DFT results

With RPBE//rev-vdW-DF2, we obtain for CF2C(O)CC(CF)O* → CC(O)CC(CF2)O* + F* on Al/Cu-terminated η2-CuAl(001) (axes b < c < a) (remark: not checked against measurements) a reaction energy relative to isolated adsorbed species, without coadsorbate interactions of -2.35 eV.

With optB88-vdW//rev-vdW-DF2, we obtain for the elementary step Ni(CH3C(O)CHC(CH2)O)_ad → Ni_ad + CH3C(O)CHC(CH2)O_ad on aluminum-terminated NiAl(100) (remark: this method puts whole depositions too far uphill) a reaction energy relative to isolated adsorbed species, without coadsorbate interactions of -0.43 eV.

Calculations on the reaction SiF* + H* → HF* + Si* on Ir(100) with rev-vdW-DF2 (remark: not checked against measurements) yield a reaction energy relative to isolated adsorbed species, without coadsorbate interactions of 2.15 eV.

Calculations on the reaction H2* + Cl* → HCl* + H* on Al-terminated RuAl(100) precovered with 5.6 Cl per nm² (supercell area of 1.07 nm²) with rev-vdW-DF2 (remark: not checked against measurements; an adsorbed state may be short-lived; the search may have missed a lower arrangement of the layer) yield a reaction energy relative to isolated adsorbed species, without coadsorbate interactions of 0.51 eV.

With rev-vdW-DF2, we obtain for the reaction SiH3Cl* → SiH3* + Cl* on Ni-terminated δ-Ni2Si(100) (axes b < a < c) precovered with 5.7 Cl per nm² (1.05 nm² cell) (remark: not checked against measurements; the layer rearranges into a higher form than its reference, and a lower one may exist) a reaction energy relative to isolated adsorbed species, without coadsorbate interactions of -0.09 eV.

With rev-vdW-DF2, we obtain for breakdown of Al(CH3)3F already adsorbed on platinum (111) into Al(CH3)2F* and CH3* (remark: this method puts whole depositions too far uphill; a bond is so stretched that an adsorbate may be little more than its pieces) a reaction energy relative to isolated adsorbed species, without coadsorbate interactions of -0.65 eV.

With r2SCAN+rVV10, we obtain for the reaction SbH* → Sb* + H* (decomposition of an adsorbed fragment; the group's H moves to a surface Ge atom that is three or more bonds from its site) bridging neighbouring atoms of two dimers in one row (Ge and Ge) on otherwise adsorbate-free Ge(001)-(2×1) (2.56 nm² supercell) (remark: not checked against measurements) a reaction energy, E(products) − E(reactants) of -0.40 eV.

With r2SCAN+rVV10, we obtain for the reaction O-H* + O-SnI3* → (O)2SnI2* + HI (later ligand exchange; following O-H* + SnI4 → O-SnI3* + HI; the grafted Sn is bonded to one O and one OH of the surface) on hydroxylated rutile SnO2(110), with 4.7 terminal OH and 4.7 bridging OH per nm² (1.29 nm² cell) (remark: not checked against measurements; sensitive to the slab's thickness) an energy change of reaction, final state = separated products of 1.43 eV, a ΔE_rxn (adsorbed products, before desorption) of 1.15 eV and a desorption energy E_des (gaseous product) of 0.28 eV.

With optB88-vdW//rev-vdW-DF2, we obtain for the CH2CCH(CH2)O + O → CH2CH(O)CCH + OH reaction with all species adsorbed on Rh(100) (remark: not checked against measurements) a reaction energy relative to isolated adsorbed species, without coadsorbate interactions of -0.39 eV.

With optB88-vdW//rev-vdW-DF2, we obtain for MoO(OH)Br2(a) + H(a) → MoOBr2(a) + H2O(a) on Mo5Si3(110) (Si-terminated) (remark: this method puts whole depositions too far uphill) a reaction energy relative to isolated adsorbed species, without coadsorbate interactions of 0.92 eV.

Calculations on the reaction H2 → H* + H* (dissociative adsorption) on bare β-Ga2O3(010) (1.37 nm² supercell) with RPBE//r2SCAN+rVV10 (remark: not checked against measurements; a product with both H on O may be much lower) yield a reaction energy with the separated reactants as the zero of energy, to the product of -0.69 eV.

Calculations on the reaction Hf(NH3)Cp2Cl2* → Hf(HCl)(NH2)Cp2Cl* on Hf/N-terminated HfN(100) with RPBE//rev-vdW-DF2 (remark: this method puts whole depositions too far uphill; an adsorbate's ring lies on the surface, and has nearly left its metal) yield a reaction energy relative to isolated adsorbed species, without coadsorbate interactions of 0.87 eV.

Calculations on the reaction Mo(N(CH3)2)3(NH3)* = Mo(N(CH3)2)3(NH2)* + H* on the β-Mo2N(001) surface terminated by Mo/N with RPBE//rev-vdW-DF2 (remark: this method puts whole depositions too far uphill) yield a reaction energy relative to isolated adsorbed species, without coadsorbate interactions of -1.02 eV.

With r2SCAN+rVV10//rev-vdW-DF2, we obtain for H transfer from adsorbed SiHI3 to the Mo/Si-terminated tetragonal MoSi2(110) surface to give SiI3* and H* (remark: not checked against measurements) a reaction energy relative to isolated adsorbed species, without coadsorbate interactions of -0.06 eV.

Calculations on the etch step H2O2(g) → H2O (near the surface, with no covalent bond to it) + O (on the site's neighbour Ge and a further Ge), with the surface's Ge-Ge parted (the first reaction of H2O2 near the Si-Ge back bond of (*Ge)(*GeH)(*Si)SiH) on (2×1) Si0.5Ge0.5(100) with one hydrogen atom chemisorbed on each atom of the surface dimers (near the site: one Ge that starts bonded to Si at 2.40, Ge at 2.43, Ge at 2.45 and Ge at 2.45 Å, 1.22 nm² cell) with rev-vdW-DF2//r2SCAN+rVV10 (remark: not checked against measurements; a structure isn't fully relaxed; one random arrangement of the alloy) yield a product energy minus the sum of the isolated reactant energies of -1.69 eV.

Calculations on the dissociation of adsorbed HCOOH into adsorbed HCOO and H on CO-precovered Ru(10-15) (8.9 CO per nm²) (supercell area of 1.35 nm²) with rev-vdW-DF2 (remark: not checked against measurements; the layer rearranges into a higher form than its reference, and a lower one may exist; the search may have missed a lower arrangement of the layer) yield a reaction energy relative to isolated adsorbed species, without coadsorbate interactions of -0.47 eV.

Calculations on the reaction Si-H + HBr → Si-Br + H2 of one molecule with one Si-H bond in hydrogenated amorphous silicon carbide (a-SiC:H, 42 at.% H, Si40C44H60 cell) (for one typical 1.48 Å Si–H bond, with the attacked Si bonded to 1 H, 1 C and 2 Si, and the leaving H to 1 Si) with rev-vdW-DF2 on r2SCAN+rVV10 geometries (remark: the same calculation in r2SCAN+rVV10 missed its lab check on reaction energies; the glass is a bond-switching model; includes a lasting rearrangement of the glass) yield a reaction energy E_rxn (w.r.t. the isolated molecule and bare glass, by-product outgassed, negative if downhill) of -0.01 eV.

Calculations on the surface reaction SiCl3I_ads → SiCl3_ads + I_ads on NiSi(010) terminated by both Ni and Si atoms (axis convention b < a < c) with r2SCAN+rVV10//rev-vdW-DF2 (remark: not checked against measurements) yield a reaction energy relative to isolated adsorbed species, without coadsorbate interactions of -1.63 eV.

With r2SCAN+rVV10//rev-vdW-DF2, we obtain for the reaction H2* → 2 H* on Mo(321) precovered with 1.8 C6H6 per nm² (1.67 nm² cell) (remark: not checked against measurements; it may split as it lands) a reaction energy relative to isolated adsorbed species, without coadsorbate interactions of -1.25 eV.

Calculations on the reaction Al-O + H2S → Al-SH + H-O of one molecule with one Al-O bond in amorphous LaAlO3 (at one 1.8 Å bond picked for a low transition state and for a low product, with the attacked Al bonded to 4 O, and the leaving O to 1 Al and 2 La at angles of 105° and 107° to the bond) with r2SCAN+rVV10 (remark: this method missed its lab check on reaction energies; a learned potential made the glass; other bonds change too; the search is unsure in glasses with a metal; the molecule falls apart with no barrier; the attacked bond doesn't fully break; includes a lasting rearrangement of the glass) yield a reaction energy ΔE referenced to the isolated molecule and the bare glass, negative if favorable of 0.05 eV.

Calculations on MeCp–SiCl3 bond breaking, cyclo[C(CH3)(SiCl3)CHCHCHCH]* → (MeCp)* + SiCl3*, on Si-terminated HfSi (210) (lattice parameters b < c < a) with RPBE//rev-vdW-DF2 (remark: not checked against measurements) yield a reaction energy relative to isolated adsorbed species, without coadsorbate interactions of -2.06 eV.

Calculations on the reaction SiH3CH3* → SiH2CH3* + H* on Si-terminated MnP-type RhSi(011) (axes b < a < c) precovered with 4.4 CH2CHCH2 per nm² (supercell area of 1.58 nm²) with r2SCAN+rVV10//rev-vdW-DF2 (remark: not checked against measurements) yield a reaction energy relative to isolated adsorbed species, without coadsorbate interactions of -0.70 eV.

With r2SCAN+rVV10, we obtain for the etch step (*O)SiF2(CH3) + HF(g) + NH3(g) → *OH + NH3(g) + SiF3(CH3)(g) (HF breaking the last Si-O back bond, with NH3 as the proton's relay) on α-cristobalite SiO2(101) surface with 4.9 single silanols/nm² (cell area 1.63 nm²) (remark: not checked against measurements) a reaction energy from separated reactants to separated products of 0.01 eV, a reaction energy from separated reactants to separated products at the most favorable site found of -0.08 eV, an adsorbed product complex energy with respect to the isolated reactants of -1.23 eV and a combined desorption energy of the two volatile products of 1.24 eV.

With rev-vdW-DF2//r2SCAN+rVV10, we obtain for the etch step *Ta + *Cl → TaCl(g) (the Ta is an adatom, and takes Cl from the terrace) on Ta(110) + 0.8 Cl nm⁻² (terrace) (1.23 nm² supercell) (remark: not checked against measurements; its electronic state is in doubt; the open-shell product is less sure) a reaction energy with the separated products as the final state of 7.04 eV, a desorption energy of the product molecule of 6.59 eV and a desorption energy of the gaseous product from its lowest adsorbed form found of 6.61 eV.